Computed values

Q: What does r2SCAN give for Ti2Mn4Al3C3 [C2/c]?
A: The mean Ti Bader volume is 9.9 Å3, the mean Mn Bader volume is 11.8 Å3, the mean Al Bader volume is 15.1 Å3 and the mean C Bader volume is 10.3 Å3.

Q: What does r2SCAN give for Sc3TiTa3N8 [R-3m]?
A: The occupation n_2p per N atom is 4.2 and the N 2p-band center vs. EF (occupied states) is -4.91 eV.

Task: estimate the r2SCAN result for intermetallic Sc4Ag3In [R-3m, #166].
Answer: modulus of rigidity (G) 32.5 GPa, Young's modulus (Y) 86.5 GPa, Poisson coefficient 0.33, density ρ 6.24 g/cm3, inverse volume compressibility 84.8 GPa and universal elastic anisotropy (AU) 1.9

Task: estimate the r2SCAN result for yttrium nickel boride (Y2Ni5B4) [C2/m, #12].
Answer: dNN(B–B) 1.68 Å, Ni–B nearest-neighbor distance 2.00 Å and Y–B nearest-neighbor distance 2.80 Å

Task: estimate the r2SCAN result for κ-Zr9Mo4P.
Answer: interband ε2 averaged over 800–2500 nm 51

Q: What does r2SCAN give for intermetallic Y2ZnSn [P2_1/m, #11]?
A: The occupation n_5p per Sn atom is 3.5 and the Sn 5p-band center vs. EF (occupied states) is -2.15 eV.

Task: estimate the r2SCAN+rVV10 result for C12H24MnN6O8 [P-1, #2].
Answer: manganese site moment 4.18 μB

Task: estimate the r2SCAN+rVV10 result for intermetallic Ba3Sn2Bi2 [C2/m, #12].
Answer: unscreened plasma frequency 1.76 eV, rms band velocity at the Fermi level 4.11 ×10⁵ m/s, electrical resistivity times electron MFP 68.0 ×10⁻¹⁶ Ω m², ωp,min 1.20 eV, ħω_p (max) 2.02 eV and ρ × λ (best axis) 52.9 ×10⁻¹⁶ Ω m²